Calculated properties

Sn2Ge2SeS7, sheet
functional: PBE+D3+SOC
remark: doubtful: it includes the strain energy of another functional's geometry
mixing enthalpy ΔH_mix with respect to SnGeSe₄ and SnGeS₄ in the same 2D structure: 0.560 meV atom⁻¹